At the rev-vdW-DF2 level, the surface reaction Al(CH$_3$)$_3$Cl_ads → Al(CH$_3$)$_3$_ads + Cl_ads on single-crystal W(110) (remark: the barrier may be far too high, as the path may not begin at the reactant's lowest pose; further bonds break past the saddle) shows a TS Al···Cl distance (bond cleavage) of 3.21 Å, an imaginary frequency of the transition state (magnitude, rigid slab) of 58 cm^-1, a net Bader charge of the adsorbate at the transition state of -0.66 e and a ZPE correction to E$_a$,fwd of -0.01 eV.
At the HSE06 on r2SCAN+rVV10 geometries level, antipolar orthorhombic (Pbca) Hf0.5Zr0.5O2 with Lu on 6.25% of the cation sites and compensating vacancies on 1.56% of the O sites (stress-free, one quasi-random Hf15Zr15Lu2O63 cell) (remark: not checked against measurements) shows an E − E_Pca2_1 of -7.3 meV per formula unit.
According to PBEsol ΔSCF on r2SCAN+rVV10 geometries, an N atom (in a molecule with no bond to the surface; bonded to 2 H and C; donating an H bond to O) of intact adsorbed (3-aminopropyl)triethoxysilane on amorphous SiO2 with 4.1 Si-CH3 per nm² (coverage 0.69 per nm²) (remark: not checked against measurements; one small patch, and a learned potential made the glass) has a core-level N 1s binding-energy shift (relative to N bonded to 2 H and C in gaseous APTES) of -1.27 eV.
At the PBE0-D3(BJ)//ωB97X-D3(BJ) level, the dissociation of gaseous Ru(CO)$_2$(PH$_3$) into Ru(CO)$_2$ and PH$_3$ (remark: not checked against measurements) shows a BDE(0 K) of 1.46 eV.
According to rev-vdW-DF2, ScHCp2 adsorbed on Al/Sc-terminated Al3Sc(111) (remark: this method missed its lab check) has a formation energy (reference species: Sc(s), CH$_4$(g), H$_2$(g)) of 7.60 eV.
According to r²SCAN, an O atom (bonded to 1 In, 1 Ga and 1 Zn; 3.35 Å from the defect) at interstitial H (charge -1; as a hydroxyl; nearest metals Ga at 2.4 Å, In at 2.6 Å, In at 2.7 Å, Zn at 3.3 Å and In at 3.6 Å) in amorphous In-Ga-Zn oxide (In:Ga:Zn = 3:1:2) (remark: such values missed their lab check; a learned potential made the glass; it may ionize in a larger cell; metals trap two of the electrons, and in HSE06 such forms are almost never as stable as charge +1) has a ¹⁷O quadrupolar coupling constant C_Q of 5.02 MHz and an electric field gradient asymmetry parameter of 0.61.
At the r²SCAN level, interstitial H ($\mathrm{H_{i}}$) diffusion in cubic Sc$_2$O$_3$ (Ia$\bar{3}$, cubic) (path: the lowest for long-range travel, charge +1) (remark: not checked against measurements) shows a migration energy of 0.92 eV, a volume of migration, defined as +∂E$_m$/∂p of 0.8 Å3, a strain derivative of the migration barrier for biaxial strain in the (001) plane (tensile positive), minimum over orientations of -49 meV/%, a strain derivative of the migration barrier for biaxial strain in the (001) plane (tensile positive), maximum over orientations of 42 meV/%, a lower limit over orientations of the slope of hopping barrier versus tensile strain, uniaxial loading along [110] of -32 meV/% and a maximum strain derivative of the migration barrier over orientations, uniaxial stress along [110] (tensile strain positive) of 21 meV/%.
At the PBE0-D3(BJ)//ωB97X-D3(BJ) level, gaseous Mo(NtBu)H⁺ (triplet, cation of: (tert-butylimido)hydridomolybdenum) (remark: the singlet is spin-contaminated, so the true gap is probably about twice this) shows a ΔE$_{elec}$(singlet − triplet) of 0.37 eV.